Task: estimate the PBEsol+DMFT result for PbVZr [I4/mmm, no. 139] (cell parameters taken from ZrVSb).
Answer: largest paramagnetic-state d-shell local moment at long times 0.575 μB, largest equal-time local magnetic moment of any d shell 2.011 μB and quasiparticle mass renormalisation 1.387

Task: estimate the PBEsol+DMFT result for Cu₃SrS₂O₂ [Amm2, no. 38].
Answer: largest paramagnetic-state d-shell local moment at long times 0.016 μB, largest equal-time local magnetic moment of any d shell 0.451 μB and quasiparticle mass renormalisation 1.009

Task: estimate the PBEsol+DMFT result for Al₃CoTi₂ [R3̄m, no. 166] (under 8 GPa).
Answer: largest paramagnetic-state d-shell local moment at long times 0.291 μB, largest equal-time local magnetic moment of any d shell 1.650 μB and quasiparticle mass renormalisation 1.284

Q: What does PBEsol+DMFT give for Bi₂Mn₂Ba [I4/mmm, no. 139] (under 1.5 GPa)?
A: The largest paramagnetic-state d-shell local moment at long times is 4.692 μB and the largest equal-time local magnetic moment of any d shell is 4.728 μB.